DFT results

[DFT (r2SCAN)] TlY5Te5 [C2/m, no. 12]: formation energy = -1.46 eV/atom
[DFT (r2SCAN)] K2AuP [Cmcm]: formation energy = -0.60 eV/atom